Relaxed structures from a DFT study of SiMe3Cl adsorbed on AlN(10-10), with one NH2 on each top Al and one H on each top N

They can include metastable forms and reference structures, such as a clean host or a free molecule. Learned potentials proposed many of the starting structures, and made any amorphous part.

A slab (Al48C3ClH45N60Si), relaxed in r2SCAN+rVV10 with the first 72 atoms held:
158
Lattice="10.556 0 0 -4.6852 8.7729 0 0 0 35" pbc="T T F"
H 1.182 0.505 5
H 3.92 1.971 5
H 6.657 3.428 5
H -1.161 4.895 5
H 1.577 6.352 5
H 4.315 7.818 5
H 2.739 0.37 5.476
H 5.476 1.83 5.475
H 8.215 3.294 5.476
H 0.396 4.754 5.475
H 3.135 6.218 5.476
H 5.872 7.679 5.476
N 1.778 0.233 5.77
N 4.515 1.695 5.77
N 7.253 3.156 5.771
N -0.566 4.62 5.77
N 2.173 6.081 5.771
N 4.91 7.544 5.77
H 8.093 1.277 6.665
H 0.274 2.738 6.665
H 3.012 4.201 6.665
H 5.75 5.662 6.665
H -2.068 7.125 6.665
H 0.67 8.586 6.665
Al 1.391 0.721 7.49
Al 4.128 2.183 7.49
Al 6.866 3.645 7.49
Al -0.952 5.107 7.49
Al 1.786 6.569 7.49
Al 4.524 8.031 7.49
N 8.298 0.921 7.607
N 0.48 2.384 7.607
N 3.218 3.846 7.607
N 5.955 5.308 7.607
N -1.863 6.77 7.607
N 0.875 8.232 7.607
N 3.023 0.95 8.423
N 5.761 2.412 8.423
N -2.057 3.875 8.423
N 0.681 5.337 8.423
N 3.418 6.799 8.423
N -4.4 8.261 8.423
Al 6.633 0.752 8.457
Al 9.371 2.214 8.457
Al 1.553 3.676 8.457
Al 4.29 5.138 8.457
Al 7.028 6.6 8.457
Al -0.79 8.062 8.457
Al 0.003 0.001 10.213
N 6.924 0.212 10.232
Al 2.741 1.463 10.213
N -0.894 1.674 10.232
Al 5.479 2.925 10.213
N 1.843 3.136 10.232
Al -2.339 4.387 10.213
N 4.581 4.598 10.232
Al 0.398 5.849 10.213
N -3.237 6.06 10.232
Al 3.136 7.311 10.213
N -0.499 7.522 10.232
Al 5.278 0.001 11.131
N 1.648 0.213 11.116
Al 8.016 1.463 11.131
N 4.386 1.676 11.116
Al 0.198 2.925 11.131
N 7.124 3.138 11.116
Al 2.936 4.387 11.131
N -0.695 4.6 11.116
Al 5.673 5.849 11.131
N 2.043 6.062 11.116
Al -2.145 7.311 11.131
N 4.781 7.524 11.116
Al 1.369 0.731 12.905
N 8.295 0.944 12.919
Al 4.107 2.194 12.906
N 0.477 2.406 12.919
Al 6.845 3.656 12.905
N 3.215 3.869 12.92
Al -0.973 5.119 12.906
N 5.953 5.331 12.92
Al 1.764 6.58 12.906
N -1.866 6.793 12.921
Al 4.502 8.042 12.906
N 0.872 8.255 12.92
Al 6.65 0.732 13.822
N 3.015 0.943 13.804
Al -1.168 2.194 13.821
N 5.754 2.405 13.803
Al 1.569 3.656 13.821
N -2.065 3.867 13.805
Al 4.308 5.119 13.822
N 0.672 5.33 13.805
Al -3.511 6.58 13.823
N 3.41 6.792 13.805
Al -0.773 8.043 13.823
N -4.408 8.253 13.805
Al 10.543 0.021 15.58
N 6.933 0.219 15.611
Al 2.723 1.483 15.579
N -0.885 1.681 15.61
Al 5.462 2.946 15.578
N 1.85 3.143 15.61
Al 8.199 4.408 15.579
N 4.59 4.606 15.611
Al 0.382 5.871 15.58
N -3.23 6.068 15.614
Al 3.12 7.332 15.58
N -0.491 7.53 15.613
N 1.652 0.192 16.43
N 4.389 1.653 16.425
N 7.127 3.114 16.428
N -0.692 4.579 16.427
N 2.047 6.039 16.43
N 4.785 7.501 16.431
Al 8.039 1.452 16.542
Al 0.217 2.915 16.543
Al 2.955 4.375 16.541
Al 5.694 5.838 16.548
Al -2.124 7.302 16.546
Al 0.615 8.764 16.544
H 1.446 0.55 17.372
H 4.181 2.018 17.364
H 6.921 3.475 17.369
H -0.897 4.931 17.372
H 1.843 6.394 17.373
H 4.576 7.855 17.373
N 8.43 0.962 18.261
N 0.6 2.431 18.265
N 3.351 3.868 18.253
N 6.08 5.339 18.267
N -1.744 6.816 18.269
N 1.001 8.28 18.265
H 9.397 1.084 18.544
H 4.313 4.037 18.533
H 1.554 2.6 18.566
H 7.04 5.484 18.564
H -0.784 6.953 18.568
H 1.96 8.433 18.563
H 7.851 1.271 19.03
H -0.008 2.694 19.029
H 2.776 4.144 19.038
H 5.481 5.592 19.043
H -2.344 7.104 19.031
H 0.396 8.556 19.026
H 3.163 1.393 19.677
H 5.928 2.624 19.788
C 3.204 1.093 20.727
H 3.523 0.047 20.777
H 6.493 1.274 20.795
C 6.037 2.269 20.816
H 2.192 1.152 21.132
H 6.718 2.945 21.337
Si 4.389 2.171 21.67
Cl 3.598 4.103 21.742
C 4.571 1.608 23.432
H 4.99 0.599 23.468
H 3.606 1.591 23.941
H 5.236 2.27 23.989

A slab (Al48C3ClH45N60Si), relaxed in r2SCAN+rVV10 with the first 72 atoms held:
158
Lattice="10.556 0 0 -4.6852 8.7729 0 0 0 35" pbc="T T F"
H 1.182 0.505 5
H 3.92 1.971 5
H 6.657 3.428 5
H -1.161 4.895 5
H 1.577 6.352 5
H 4.315 7.818 5
H 2.739 0.37 5.476
H 5.476 1.83 5.475
H 8.215 3.294 5.476
H 0.396 4.754 5.475
H 3.135 6.218 5.476
H 5.872 7.679 5.476
N 1.778 0.233 5.77
N 4.515 1.695 5.77
N 7.253 3.156 5.771
N -0.566 4.62 5.77
N 2.173 6.081 5.771
N 4.91 7.544 5.77
H 8.093 1.277 6.665
H 0.274 2.738 6.665
H 3.012 4.201 6.665
H 5.75 5.662 6.665
H -2.068 7.125 6.665
H 0.67 8.586 6.665
Al 1.391 0.721 7.49
Al 4.128 2.183 7.49
Al 6.866 3.645 7.49
Al -0.952 5.107 7.49
Al 1.786 6.569 7.49
Al 4.524 8.031 7.49
N 8.298 0.921 7.607
N 0.48 2.384 7.607
N 3.218 3.846 7.607
N 5.955 5.308 7.607
N -1.863 6.77 7.607
N 0.875 8.232 7.607
N 3.023 0.95 8.423
N 5.761 2.412 8.423
N -2.057 3.875 8.423
N 0.681 5.337 8.423
N 3.418 6.799 8.423
N -4.4 8.261 8.423
Al 6.633 0.752 8.457
Al 9.371 2.214 8.457
Al 1.553 3.676 8.457
Al 4.29 5.138 8.457
Al 7.028 6.6 8.457
Al -0.79 8.062 8.457
Al 0.003 0.001 10.213
N 6.924 0.212 10.232
Al 2.741 1.463 10.213
N -0.894 1.674 10.232
Al 5.479 2.925 10.213
N 1.843 3.136 10.232
Al -2.339 4.387 10.213
N 4.581 4.598 10.232
Al 0.398 5.849 10.213
N -3.237 6.06 10.232
Al 3.136 7.311 10.213
N -0.499 7.522 10.232
Al 5.278 0.001 11.131
N 1.648 0.213 11.116
Al 8.016 1.463 11.131
N 4.386 1.676 11.116
Al 0.198 2.925 11.131
N 7.124 3.138 11.116
Al 2.936 4.387 11.131
N -0.695 4.6 11.116
Al 5.673 5.849 11.131
N 2.043 6.062 11.116
Al -2.145 7.311 11.131
N 4.781 7.524 11.116
Al 1.369 0.732 12.905
N 8.295 0.944 12.919
Al 4.107 2.194 12.905
N 0.477 2.407 12.92
Al 6.845 3.656 12.906
N 3.215 3.869 12.92
Al -0.973 5.119 12.906
N 5.952 5.331 12.92
Al 1.764 6.581 12.906
N -1.866 6.793 12.92
Al 4.502 8.042 12.906
N 0.872 8.255 12.92
Al 6.65 0.732 13.822
N 3.016 0.943 13.803
Al -1.169 2.194 13.821
N 5.753 2.405 13.805
Al 1.57 3.657 13.822
N -2.065 3.868 13.805
Al 4.307 5.118 13.823
N 0.673 5.33 13.805
Al -3.511 6.58 13.822
N 3.41 6.791 13.806
Al -0.773 8.043 13.822
N -4.408 8.253 13.804
Al 10.541 0.021 15.579
N 6.933 0.219 15.611
Al 2.724 1.484 15.577
N -0.888 1.681 15.61
Al 5.461 2.946 15.579
N 1.852 3.144 15.61
Al 8.2 4.408 15.58
N 4.588 4.606 15.614
Al 0.382 5.87 15.58
N -3.229 6.068 15.612
Al 3.12 7.332 15.581
N -0.49 7.53 15.611
N 1.652 0.191 16.426
N 4.389 1.652 16.428
N 7.126 3.117 16.428
N -0.691 4.577 16.43
N 2.046 6.04 16.431
N 4.785 7.502 16.431
Al 8.035 1.454 16.544
Al 0.217 2.913 16.54
Al 2.956 4.376 16.547
Al 5.695 5.839 16.546
Al -2.123 7.302 16.543
Al 0.615 8.763 16.543
H 1.444 0.557 17.364
H 4.184 2.012 17.369
H 6.921 3.47 17.372
H -0.896 4.932 17.373
H 1.839 6.392 17.374
H 4.578 7.86 17.373
N 8.419 0.97 18.266
N 0.616 2.405 18.251
N 3.34 3.88 18.267
N 6.075 5.348 18.267
N -1.737 6.818 18.265
N 1.003 8.277 18.264
H 1.578 2.578 18.529
H 9.374 1.135 18.566
H 4.3 4.022 18.564
H 7.035 5.487 18.566
H -0.777 6.97 18.562
H 1.968 8.399 18.551
H 7.814 1.237 19.031
H 0.04 2.674 19.038
H 2.742 4.139 19.041
H 5.477 5.64 19.029
H -2.34 7.095 19.027
H 0.42 8.589 19.03
H -4.274 8.62 19.653
H 3.112 1.195 19.793
C -4.243 8.331 20.706
C 3.223 0.851 20.824
H -3.89 7.297 20.771
H -0.962 8.65 20.814
H 5.292 8.359 21.091
H 3.868 1.558 21.348
Si 1.573 0.681 21.663
Cl 0.694 2.574 21.741
C 1.765 0.116 23.424
H -2.462 7.897 23.458
H 0.797 0.059 23.926
H 2.397 0.801 23.99

A slab (Al48C3ClH45N60Si), relaxed in r2SCAN+rVV10 with the first 72 atoms held:
158
Lattice="10.556 0 0 -4.6852 8.7729 0 0 0 35" pbc="T T F"
H 1.182 0.505 5
H 3.92 1.971 5
H 6.657 3.428 5
H -1.161 4.895 5
H 1.577 6.352 5
H 4.315 7.818 5
H 2.739 0.37 5.476
H 5.476 1.83 5.475
H 8.215 3.294 5.476
H 0.396 4.754 5.475
H 3.135 6.218 5.476
H 5.872 7.679 5.476
N 1.778 0.233 5.77
N 4.515 1.695 5.77
N 7.253 3.156 5.771
N -0.566 4.62 5.77
N 2.173 6.081 5.771
N 4.91 7.544 5.77
H 8.093 1.277 6.665
H 0.274 2.738 6.665
H 3.012 4.201 6.665
H 5.75 5.662 6.665
H -2.068 7.125 6.665
H 0.67 8.586 6.665
Al 1.391 0.721 7.49
Al 4.128 2.183 7.49
Al 6.866 3.645 7.49
Al -0.952 5.107 7.49
Al 1.786 6.569 7.49
Al 4.524 8.031 7.49
N 8.298 0.921 7.607
N 0.48 2.384 7.607
N 3.218 3.846 7.607
N 5.955 5.308 7.607
N -1.863 6.77 7.607
N 0.875 8.232 7.607
N 3.023 0.95 8.423
N 5.761 2.412 8.423
N -2.057 3.875 8.423
N 0.681 5.337 8.423
N 3.418 6.799 8.423
N -4.4 8.261 8.423
Al 6.633 0.752 8.457
Al 9.371 2.214 8.457
Al 1.553 3.676 8.457
Al 4.29 5.138 8.457
Al 7.028 6.6 8.457
Al -0.79 8.062 8.457
Al 0.003 0.001 10.213
N 6.924 0.212 10.232
Al 2.741 1.463 10.213
N -0.894 1.674 10.232
Al 5.479 2.925 10.213
N 1.843 3.136 10.232
Al -2.339 4.387 10.213
N 4.581 4.598 10.232
Al 0.398 5.849 10.213
N -3.237 6.06 10.232
Al 3.136 7.311 10.213
N -0.499 7.522 10.232
Al 5.278 0.001 11.131
N 1.648 0.213 11.116
Al 8.016 1.463 11.131
N 4.386 1.676 11.116
Al 0.198 2.925 11.131
N 7.124 3.138 11.116
Al 2.936 4.387 11.131
N -0.695 4.6 11.116
Al 5.673 5.849 11.131
N 2.043 6.062 11.116
Al -2.145 7.311 11.131
N 4.781 7.524 11.116
Al 1.37 0.732 12.906
N 8.295 0.945 12.921
Al 4.108 2.194 12.906
N 0.477 2.407 12.92
Al 6.845 3.656 12.906
N 3.215 3.869 12.919
Al -0.973 5.118 12.905
N 5.953 5.331 12.919
Al 1.765 6.581 12.905
N -1.865 6.793 12.92
Al 4.502 8.043 12.906
N 0.873 8.256 12.92
Al 6.65 0.732 13.824
N 3.015 0.943 13.805
Al -1.168 2.195 13.823
N 5.753 2.405 13.806
Al 1.57 3.656 13.822
N -2.065 3.867 13.804
Al 4.308 5.119 13.822
N 0.673 5.329 13.803
Al -3.511 6.581 13.821
N 3.41 6.792 13.805
Al -0.772 8.043 13.822
N -4.408 8.254 13.805
Al 10.542 0.023 15.58
N 6.931 0.22 15.616
Al 2.726 1.484 15.58
N -0.886 1.683 15.613
Al 5.462 2.945 15.581
N 1.853 3.144 15.611
Al 8.198 4.408 15.579
N 4.591 4.606 15.61
Al 0.383 5.87 15.577
N -3.231 6.068 15.61
Al 3.119 7.333 15.579
N -0.49 7.53 15.611
N 1.651 0.193 16.429
N 4.391 1.651 16.431
N 7.127 3.117 16.43
N -0.691 4.578 16.425
N 2.048 6.038 16.428
N 4.783 7.504 16.428
Al 8.037 1.454 16.547
Al 0.22 2.917 16.543
Al 2.959 4.376 16.543
Al 5.692 5.841 16.543
Al -2.126 7.301 16.537
Al 0.613 8.761 16.551
H 1.448 0.545 17.373
H 4.181 2.008 17.373
H 6.921 3.475 17.372
H -0.899 4.94 17.365
H 1.84 6.403 17.367
H 4.579 7.856 17.372
N 8.417 0.974 18.272
N 0.604 2.439 18.267
N 3.356 3.882 18.259
N 6.077 5.356 18.264
N -1.735 6.8 18.252
N 1.004 8.253 18.267
H 4.324 4.007 18.539
H -0.771 6.955 18.53
H 9.378 1.111 18.568
H 1.565 2.582 18.562
H 7.031 5.529 18.564
H 1.962 8.414 18.563
H 7.819 1.265 19.034
H 0.004 2.727 19.028
H 2.779 4.184 19.032
H 5.468 5.617 19.029
H -2.306 7.094 19.034
H 0.403 8.482 19.049
H -1.867 4.45 19.691
H 0.954 5.589 19.768
C -1.826 4.163 20.745
H -1.543 3.108 20.807
H 1.449 4.204 20.765
C 1.05 5.223 20.794
H 7.724 4.264 21.159
H 1.773 5.857 21.312
Si -0.595 5.216 21.658
Cl -1.299 7.184 21.684
C -0.431 4.687 23.432
H -0.055 3.662 23.489
H -1.395 4.721 23.942
H 0.262 5.332 23.974

A slab (Al48C3ClH45N60Si), relaxed in r2SCAN+rVV10 with the first 72 atoms held:
158
Lattice="10.556 0 0 -4.6852 8.7729 0 0 0 35" pbc="T T F"
H 1.182 0.505 5
H 3.92 1.971 5
H 6.657 3.428 5
H -1.161 4.895 5
H 1.577 6.352 5
H 4.315 7.818 5
H 2.739 0.37 5.476
H 5.476 1.83 5.475
H 8.215 3.294 5.476
H 0.396 4.754 5.475
H 3.135 6.218 5.476
H 5.872 7.679 5.476
N 1.778 0.233 5.77
N 4.515 1.695 5.77
N 7.253 3.156 5.771
N -0.566 4.62 5.77
N 2.173 6.081 5.771
N 4.91 7.544 5.77
H 8.093 1.277 6.665
H 0.274 2.738 6.665
H 3.012 4.201 6.665
H 5.75 5.662 6.665
H -2.068 7.125 6.665
H 0.67 8.586 6.665
Al 1.391 0.721 7.49
Al 4.128 2.183 7.49
Al 6.866 3.645 7.49
Al -0.952 5.107 7.49
Al 1.786 6.569 7.49
Al 4.524 8.031 7.49
N 8.298 0.921 7.607
N 0.48 2.384 7.607
N 3.218 3.846 7.607
N 5.955 5.308 7.607
N -1.863 6.77 7.607
N 0.875 8.232 7.607
N 3.023 0.95 8.423
N 5.761 2.412 8.423
N -2.057 3.875 8.423
N 0.681 5.337 8.423
N 3.418 6.799 8.423
N -4.4 8.261 8.423
Al 6.633 0.752 8.457
Al 9.371 2.214 8.457
Al 1.553 3.676 8.457
Al 4.29 5.138 8.457
Al 7.028 6.6 8.457
Al -0.79 8.062 8.457
Al 0.003 0.001 10.213
N 6.924 0.212 10.232
Al 2.741 1.463 10.213
N -0.894 1.674 10.232
Al 5.479 2.925 10.213
N 1.843 3.136 10.232
Al -2.339 4.387 10.213
N 4.581 4.598 10.232
Al 0.398 5.849 10.213
N -3.237 6.06 10.232
Al 3.136 7.311 10.213
N -0.499 7.522 10.232
Al 5.278 0.001 11.131
N 1.648 0.213 11.116
Al 8.016 1.463 11.131
N 4.386 1.676 11.116
Al 0.198 2.925 11.131
N 7.124 3.138 11.116
Al 2.936 4.387 11.131
N -0.695 4.6 11.116
Al 5.673 5.849 11.131
N 2.043 6.062 11.116
Al -2.145 7.311 11.131
N 4.781 7.524 11.116
Al 1.369 0.732 12.905
N 8.295 0.944 12.92
Al 4.107 2.194 12.906
N 0.477 2.406 12.92
Al 6.845 3.656 12.906
N 3.215 3.869 12.92
Al -0.973 5.118 12.906
N 5.952 5.33 12.919
Al 1.764 6.58 12.906
N -1.866 6.793 12.92
Al 4.502 8.042 12.905
N 0.872 8.255 12.919
Al 6.65 0.732 13.822
N 3.015 0.943 13.803
Al -1.169 2.194 13.822
N 5.753 2.405 13.806
Al 1.569 3.657 13.822
N -2.066 3.867 13.806
Al 4.308 5.118 13.821
N 0.672 5.33 13.806
Al -3.511 6.579 13.822
N 3.41 6.791 13.805
Al -0.773 8.043 13.822
N -4.408 8.253 13.804
Al 10.541 0.022 15.578
N 6.931 0.218 15.612
Al 2.723 1.484 15.578
N -0.888 1.681 15.611
Al 5.462 2.946 15.58
N 1.851 3.144 15.611
Al 8.202 4.406 15.582
N 4.59 4.607 15.611
Al 0.379 5.869 15.582
N -3.229 6.065 15.611
Al 3.119 7.331 15.58
N -0.49 7.531 15.611
N 1.65 0.192 16.423
N 4.388 1.654 16.429
N 7.127 3.113 16.432
N -0.69 4.575 16.43
N 2.046 6.04 16.432
N 4.784 7.502 16.429
Al 8.037 1.448 16.545
Al 0.219 2.912 16.546
Al 2.957 4.375 16.542
Al 5.696 5.841 16.545
Al -2.126 7.302 16.538
Al 0.613 8.764 16.543
H 1.445 0.542 17.367
H 4.179 2.013 17.369
H 6.924 3.458 17.378
H -0.9 4.94 17.37
H 1.844 6.389 17.377
H 4.578 7.859 17.371
N 8.414 0.944 18.265
N 0.597 2.415 18.265
N 3.349 3.881 18.259
N 6.063 5.36 18.268
N -1.729 6.817 18.25
N 0.983 8.283 18.275
H 4.312 4.038 18.54
H 9.374 1.1 18.558
H 1.555 2.565 18.566
H 7.023 5.382 18.588
H -0.796 7.042 18.579
H 1.951 8.41 18.557
H 7.825 1.254 19.027
H -0.013 2.706 19.019
H 2.76 4.181 19.025
H 5.478 5.645 19.043
H -2.386 6.959 19.004
H 0.408 8.64 19.029
H 0.772 5.534 19.744
Cl -2.018 3.904 20.563
H 1.342 4.125 20.664
C 0.916 5.127 20.749
H -1.464 7.308 20.982
H 1.638 5.763 21.268
Si -0.687 5.061 21.683
C -1.427 6.75 21.918
H -2.44 6.689 22.32
H -0.819 7.324 22.623
H -0.104 3.181 23.177
C -0.483 4.195 23.316
H -1.434 4.128 23.848
H 0.223 4.737 23.951
